Calculated properties

Q: What does PBEsol ΔSCF on r²SCAN+rVV10 geometries give for an O atom (bonded to C, and to Ir of the surface; accepting an H bond from O) of intact adsorbed acetylacetone (enol) on bare Ir(111) (coverage 0.98 per nm²) (remark: not checked against measurements)?
A: The core-level O 1s binding-energy shift (relative to O bonded to C in gaseous Hacac, after adding the adsorbate-free surface's work function) is -1.11 eV.

Task: estimate the HSE06-D3(BJ)//r²SCAN+rVV10 result for the reaction N-H* + HfI4 → N-HfI3* + HI on β-Si3N4(0001) with 6.0 OH and 6.0 NH per nm² (1.50 nm² cell) (remark: r2SCAN+rVV10 missed its lab check on barriers; includes a surface proton's move; other bonds change too; the saddle may be that of another motion; the slab has a lower form).
Answer: Ea from the adsorbed state 2.56 eV

Task: estimate the rev-vdW-DF2 result for NH₂ on Si-terminated NbSi₂(101̄2).
Answer: net Bader charge of the adsorbate -0.70 e, work function change upon adsorption at one adsorbate per 1.53 nm² -0.42 eV and top harmonic vibrational frequency of the adsorbed species 3460 1/cm

Q: What does harmonic transition-state theory on RPBE//rev-vdW-DF2 give for the reaction Pt(cyclo[C(CH2)CHCHCHCH])* → Pt* + cyclo[C(CH2)CHCHCHCH]* on Si-terminated PtSi(011) (axes b < a < c) (remark: the saddle has no imaginary mode on a rigid slab)?
A: The log10(kf/s⁻¹) at 200 °C is 7.4, the log10(kf/s⁻¹) at 300 °C is 8.4, the log10(kf/s⁻¹) at 400 °C is 9.2 and the base-10 logarithm of the per-site reverse rate constant in s⁻¹ at 300 °C and unit coverages is 13.1.

Task: estimate the transition-state theory on rev-vdW-DF2//r²SCAN+rVV10 result for the reaction [C4H9O3P]H* + Ru(EtCp)2 → [C4H9O3P]Ru(EtCp)* + EtCpH (Ru(EtCp)2 = bis(ethylcyclopentadienyl)ruthenium) at a full inhibitor layer of butylphosphonic acid (bound by BuPO3H2 → PC4H10O3* + ½ H2; 5.6 per nm²), less one molecule per cell, on pristine TiN(100) (1.78 nm² cell, gas at 10 Pa) (remark: not checked against measurements; from a constrained structure, not a true saddle; with estimated vibrations).
Answer: Arrhenius activation energy referenced to the adsorbed state at 250 °C 6.72 eV, common logarithm of the forward reaction rate coefficient (per second, from the adsorbed state) at 250 °C -51.2 and log10 of the reaction probability per surface collision at 250 °C -65.3

Task: estimate the PBE0-D3(BJ)/SMD//B3LYP-D4 result for the aqueous cleavage of the Si-H bond of SiH(SiH3)2-H (a cluster model of silicon) by HF with HCl (3 further explicit waters, etchant at 1 mol/L, its parts already together, direct path with no adduct) (remark: this method missed its lab check).
Answer: relative Gibbs energy of the pre-reactive complex (25 °C, separated reactants as zero) 29.9 kJ/mol, Gibbs energy of the activated complex minus that of the isolated reactants at 25 °C (Si–F formation and Si–H rupture with 3-fold hydrogen transfer) 93.5 kJ/mol and ΔG(separated reactants → product complex) at 25 °C -28.1 kJ/mol

Q: What does transition-state theory on r²SCAN+rVV10 give for the reaction Hf(NEtMe)4 → C12H31HfN4* + H* (by C-H scission; Hf(NEtMe)4 = tetrakis(ethylmethylamido)hafnium) at a full inhibitor layer of butylphosphonic acid (bound by BuPO3H2 → PC4H10O3* + ½ H2; 5.7 per nm²) on clean Ru(0001) (1.57 nm² cell, gas at 10 Pa) (remark: not checked against measurements; a structure isn't fully relaxed; a surface atom is drawn up, over an unknown barrier; from a constrained structure, not a true saddle; its electronic state is in doubt; the final products' energy is unknown; the inhibitors move aside, over an unknown barrier; the reference layer relaxed to a lower form; with estimated vibrations)?
A: The log₁₀ of the net reaction rate per surface site (s⁻¹) at 150 °C, side reactions ignored is -102.9, the log₁₀ of the net reaction rate per surface site (s⁻¹) at 250 °C, side reactions ignored is -84.6 and the log₁₀ of the net reaction rate per surface site (s⁻¹) at 350 °C, side reactions ignored is -72.1.

Q: What does rev-vdW-DF2 give for CH₂OH/C54-TiSi₂(111) (Si-terminated)?
A: The minimum adsorbate–surface C–Si distance is 1.93 Å, the minimum adsorbate–surface O–Ti distance is 2.24 Å, the intra-adsorbate C–H bond length is 1.10 Å, the intra-adsorbate C–O bond length is 1.46 Å and the intra-adsorbate O–H bond length is 0.98 Å.